crystal & space group & system & method & distance from the Na atom to its nearest neighbour, O (charge -1) [Å] & displacement of the Na atom from the lattice site (charge -1) [Å] & distance from the Na atom to its nearest neighbour, O (charge -2) [Å] & displacement of the Na atom from the lattice site (charge -2) [Å] & distance from the Na atom to its nearest neighbour, O (charge -3) [Å] & displacement of the Na atom from the lattice site (charge -3) [Å] \\
\hline
α-quartz SiO2 & P3221 & Na on Si's site & r²SCAN & 2.16 & 1.64 & 2.08 & 0.20 & 2.10 & 0.31 \\